hybrid DFT (HSE06) gives defect complex of an oxygen vacancy and an added sulfur atom near the a-SiO2/a-InGaZnO4 heterointerface (3.3 Å into the a-InGaZnO4 from interface 1) (remark: one site in one model; the glass itself may hold the carrier; the passivant doesn't stay bonded at the defect; includes a wider rearrangement of the stack; an unsure charge correction; this method missed its lab check) a (+6/0) charge transition level above the a-InGaZnO4 VBM of 2.49 eV.
HISS gives O-site N with added H close to the a-Al2O3/a-InGaZnO4 interface (2.7 Å into the a-InGaZnO4 from interface 2) (remark: one site in one model; the passivant doesn't stay bonded at the defect; a nearby site is lower; a lower state of another sort isn't counted; includes a wider rearrangement of the stack; an unsure charge correction; its depth differs with its charge; the same calculation in HSE06 missed its lab check) a (+6/+3) charge transition level above the a-InGaZnO4 VBM of 2.07 eV.
TASK predicts that indium substituting for hafnium near the interface of amorphous HfO2 on amorphous InGaZnO4 (7-coordinated site (all O) in amorphous HfO2, 5.7 Å away from interface 1) (remark: one site in one model; involves a charge at which the stack's own anions bond to each other; not converged with the cell's size; the same calculation in HSE06 missed its lab check) has a (+1/-1) charge transition level above the a-InGaZnO4 VBM of 0.70 eV.